[DFT (PBE)] rhombohedral VTaS2 (R-3m, No. 166): D(E) averaged from about 0.2 eV below to about 0.2 eV above EF = 1.024 states/eV per atom, ⟨vF⟩ = 3.299 10⁵ m/s, degree of spin polarisation around EF = 1.58 %, maximum local spin moment = 0.445 μ_B
[DFT (PBEsol)] monoclinic PdZrTe2S2 (P2/m, No. 10), in the PtPdTe2S2 lattice: D(E) averaged from about 0.2 eV below to about 0.2 eV above EF = 0.381 states/eV per atom
[SCAN] orthorhombic ZnMn2S3 (Immm, No. 71), +4.5% uniaxial strain parallel to [001] (remark: not the ground state): D(E) averaged from about 0.2 eV below to about 0.2 eV above EF = 0.138 states/eV per atom, degree of spin polarisation around EF = 10.67 %, maximum local spin moment = 4.402 μ_B
[PW91] PtSeTe (P3m1): D(E) averaged from about 0.2 eV below to about 0.2 eV above EF = 0.335 states/eV per atom